Calculations on triclinic GaCl2I (P-1, no. 2) (under 0.5 GPa pressure) with HSE06+D3 yield a volume of 32.2 Å³ per atom.